Simulation summary

Formula & Case & Functional & Remark & a-axis high-frequency permittivity ε_∞ & Clamped-ion permittivity along the b axis & Optical permittivity ε_∞ along c \\
\hline
perovskite CaTiO3 with 1 La for Ca and 1 Sc for Ti in 8 formula units & one quasi-random cell, stress-free, space group P1, pseudocubic axes a ≤ b ≤ c & PBEsol on r2SCAN+rVV10 geometries & this method missed its lab check & 5.97 & 5.96 & 5.92 \\
a (111) superlattice of perovskite BaTiO3 and BaSnO3 & 2 and 2 cation planes in turn, stress-free, space group R-3m, pseudocubic axes a ≤ b ≤ c & LDA & the same calculation in PBEsol on the r2SCAN+rVV10 structure missed its lab check & 5.42 & 5.42 & 5.42 \\
rutile TiO₂ supercell (16 formula units) containing 1 interstitial H plus 1 Er substituting for Ti & lowest-energy arrangement identified, zero stress, space group P1, ideal rutile cell setting with a ≤ b & PBEsol & the same calculation in PBEsol on the r2SCAN+rVV10 structure missed its lab check; the rutile cell can't hold a distortion that may lower it & 6.78 & 6.81 & 8.00 \\
gadolinium-doped TiO₂ anatase with interstitial hydrogen (1 Gd in place of Ti and 1 H_int in 16 formula units) & lowest-energy configuration found, zero stress, space group Pm, axes of the ideal anatase cell with a ≤ b & PBEsol & the same calculation in PBEsol on the r2SCAN+rVV10 structure missed its lab check & 6.37 & 6.46 & 5.94 \\
NaCl-type MgO supercell (16 f.u.) with 2 Zr and 4 Li substituting for Mg & minimum-energy configuration among those sampled, fully optimized, C2/m symmetry, a ≤ b ≤ c in pseudocubic notation & LDA & the same calculation in PBEsol on the r2SCAN+rVV10 structure missed its lab check & 3.50 & 3.47 & 3.47 \\
perovskite cell of 8 BaTiO₃ units with co-substitution of 1 Ba by Bi and 1 Ti by Sc & single SQS, zero stress, space group R3m, pseudocubic axes a ≤ b ≤ c & PBEsol & the same calculation in PBEsol on the r2SCAN+rVV10 structure missed its lab check & 5.84 & 5.84 & 5.84 \\
perovskite-type BaZrO₃ incorporating 1 Al on the Zr sublattice and 1 H in the interstices per 8 formula units & unstressed, most stable arrangement identified, Pm space group, pseudo-cubic notation with a ≤ b ≤ c & PBEsol on r2SCAN+rVV10 geometries & this method missed its lab check; its symmetry isn't settled & 4.83 & 4.82 & 4.80 \\
rock-salt CaO with 1 Mg for Ca in 16 formula units & stress-free, space group Im-3m, pseudocubic axes a ≤ b ≤ c & PBEsol on r2SCAN+rVV10 geometries & this method missed its lab check & 3.84 & 3.84 & 3.84 \\
perovskite SrZrO3 with 1 Bi for Sr and 1 Li for Sr in 8 formula units & lowest arrangement found, stress-free, space group Pm, pseudocubic axes a ≤ b ≤ c & PBEsol on r2SCAN+rVV10 geometries & this method missed its lab check & 4.86 & 4.79 & 4.88 \\
rock-salt SrO with 8 Ba for Sr in 16 formula units & one quasi-random cell, stress-free, space group P1, pseudocubic axes a ≤ b ≤ c & PBEsol & the same calculation in PBEsol on the r2SCAN+rVV10 structure missed its lab check & 4.11 & 4.11 & 4.11 \\
TiO₂:Y,P (rutile, 1 Y_Ti + 1 P_Ti in 16 f.u.) & lowest-energy arrangement identified, zero stress, space group P1, ideal rutile cell setting with a ≤ b & LDA & the same calculation in PBEsol on the r2SCAN+rVV10 structure missed its lab check; the rutile cell can't hold a distortion that may lower it & 6.40 & 6.45 & 7.62 \\
Pb-doped SrTiO₃ perovskite (6 Pb replacing Sr per 8 f.u.) & single SQS, zero stress, space group P4mm, pseudocubic axes a ≤ b ≤ c & PBEsol & the same calculation in PBEsol on the r2SCAN+rVV10 structure missed its lab check & 7.07 & 7.07 & 6.47 \\
TiO₂ in the anatase structure with Ti-site substitution of 1 C per 16 f.u. & stress-free, space group P1, the ideal anatase cell's axes a ≤ b & PBEsol on r2SCAN+rVV10 geometries & this method missed its lab check & 6.51 & 6.18 & 5.89 \\
La/Na co-substituted Sr₅Ti₄O₁₃ (Ruddlesden-Popper phase, 2 La and 2 Na replacing Sr in 2 f.u.) & most stable ordering found, fully relaxed to zero stress, space group P1, a ≤ b in the undistorted Ruddlesden-Popper cell & LDA & the same calculation in PBEsol on the r2SCAN+rVV10 structure missed its lab check & 5.74 & 5.74 & 5.23 \\
anatase TiO2 with 1 Nd for Ti and 1 F for O in 16 formula units & lowest arrangement found, stress-free, space group P1, the ideal anatase cell's axes a ≤ b & PBEsol on r2SCAN+rVV10 geometries & this method missed its lab check & 6.27 & 6.46 & 5.93 \\
anatase TiO₂ supercell of 16 formula units with 1 La substituting for Ti and 1 Cl for O & stress-free P1 structure, lowest-energy arrangement identified, parent anatase axes, a ≤ b & LDA & the same calculation in PBEsol on the r2SCAN+rVV10 structure missed its lab check & 6.40 & 6.37 & 5.82 \\
Ruddlesden-Popper Ca4Ti3O10 & (001) film at +2% biaxial strain, space group Pc, the ideal Ruddlesden-Popper cell's axes a ≤ b & LDA & the same calculation in PBEsol on the r2SCAN+rVV10 structure missed its lab check; the Ruddlesden-Popper cell can't hold tilts that may lower it & 5.49 & 5.49 & 5.42 \\